Cu₃O₄ (P2₁/c, #14)
functional: r²SCAN+U
formation energy: -0.62 eV atom⁻¹

In₂PtTe₅ (C2/m, #12)
functional: r²SCAN+rVV10
formation energy: -0.32 eV atom⁻¹

CoNSr (Pbcm, #57)
functional: DFT-PBEsol
formation energy: -0.56 eV atom⁻¹

HfNbNi₂ (R3̄m, #166)
functional: DFT (r2SCAN)
formation energy: -0.28 eV atom⁻¹

O₅Pt₂W (Pm, #6)
functional: DFT (r2SCAN)
formation energy: -1.32 eV atom⁻¹

H₅Mn₂N₃ (P1̄, #2)
functional: r²SCAN+rVV10
formation energy: -0.36 eV atom⁻¹

Pb2F3 (P63/mmc)
functional: r²SCAN+rVV10
formation energy: -2.00 eV atom⁻¹

Nb₃Te₄V₂ (C2/m, #12), spin polarisation off
functional: DFT (r2SCAN)
formation energy: -0.40 eV atom⁻¹

CuFeMgO₃ (Pbca, #61)
functional: r²SCAN+U
formation energy: -1.85 eV atom⁻¹

FeMn₃NiSi₅ (P2₁2₁2₁, #19)
functional: DFT (r2SCAN)
formation energy: -0.34 eV atom⁻¹

CuPtTa (Pnma, #62)
functional: DFT (r2SCAN)
formation energy: -0.43 eV atom⁻¹

Ga9B4 (C2/m), no spin
functional: DFT (r2SCAN)
formation energy: 0.09 eV atom⁻¹

Al₄CoFe (P4/mmm, #123)
functional: DFT (r2SCAN)
formation energy: -0.33 eV atom⁻¹

MnSi₂Ta (Pnma, #62)
functional: DFT (r2SCAN)
formation energy: -0.45 eV atom⁻¹

CaHg2O3 (C2)
functional: DFT (r2SCAN)
formation energy: -1.41 eV atom⁻¹

GaO₄YZn (P4/nbm, #125)
functional: DFT (r2SCAN)
formation energy: -2.33 eV atom⁻¹

As₂Cu₃Y (P4/nmm, #129), spin polarisation off
functional: DFT (r2SCAN)
formation energy: -0.51 eV atom⁻¹

AlC₂V₃ (P6₃/mmc, #194)
functional: DFT (r2SCAN)
formation energy: -0.61 eV atom⁻¹

CrCuF₆Sr (P1̄, #2)
functional: r²SCAN+U
formation energy: -3.04 eV atom⁻¹

Cu₅FeO₁₃Sc₆ (P3m1, #156)
functional: r²SCAN+U
formation energy: -2.65 eV atom⁻¹

YSi2N3 (Pnma)
functional: DFT (r2SCAN)
formation energy: -1.39 eV atom⁻¹

O₆Si₂V (C2/c, #15)
functional: hybrid DFT (HSE06)
formation energy: -2.75 eV atom⁻¹

As₃BaLa₃S (P6₃/mmc, #194)
functional: DFT (r2SCAN)
formation energy: -1.70 eV atom⁻¹

AsLa₅Ni₂ (C2/c, #15)
functional: DFT (r2SCAN)
formation energy: -0.58 eV atom⁻¹